bare Ru(0001), (1-ethyl-1,4-cyclohexadiene)(ethylbenzene)ruthenium adsorbed on a full inhibitor layer of acetic acid (bound by AcOH → C2H3O2* + ½ H2; 7.6 per nm²), 1.57 nm² cell
functional: r2SCAN+rVV10
shortest distance from the molecule's H to an inhibitor's H: 2.33 Å
height of the precursor's Ru above the undisturbed layer's top heavy atom: 4.9 Å
net Bader charge of the adsorbed molecule: 0.01 e

bare TiN(100), tricarbonyl(cycloheptatriene)molybdenum adsorbed on a full inhibitor layer of butanethiol (bound by BuSH → C4H9S* + ½ H2; 5.6 per nm²), 1.78 nm² cell
functional: r2SCAN+rVV10
remark: its electronic state is in doubt; the reference layer relaxed to a lower form
shortest distance from the molecule's H to an inhibitor's H: 2.26 Å
height of the precursor's Mo above the undisturbed layer's top heavy atom: 4.0 Å
net Bader charge of the adsorbed molecule: -0.01 e

bare Cu(111) slab, tetrakis(dimethylamido)hafnium adsorbed on a full inhibitor layer of pivalic acid (bound by tBuCOOH → C5H9O2* + ½ H2; 3.4 per nm²), lateral cell area: 1.48 nm²
functional: r2SCAN+rVV10
shortest distance from the molecule's H to an inhibitor's H: 2.27 Å
height of the precursor's Hf above the undisturbed layer's top heavy atom: 4.0 Å
net Bader charge of the adsorbed molecule: 0.01 e